At the r²SCAN level, TiP-type ZrAs (space group P63/mmc) shows a density of states within about 0.4 eV of the Fermi energy of 0.344 states/eV per atom.
At the LDA level, a neutral C vacancy in PbGeCSi (space group R3m) (28-atom cell) shows a density of states within about 0.4 eV of the Fermi energy of 0.223 states/eV per atom.
At the RPBE level, an isolated sheet of FeAsTe3 (remark: doubtful) shows a density of states within about 0.4 eV of the Fermi energy of 0.662 states/eV per atom and a spin polarisation near the Fermi level of -55.58 %.
At the MS2 level, lead-site bismuth (Bi_{Pb}) in PbTaS2 (space group P63/mmc) (1-in-8 replacement) (remark: doubtful) shows a density of states within about 0.4 eV of the Fermi energy of 0.332 states/eV per atom.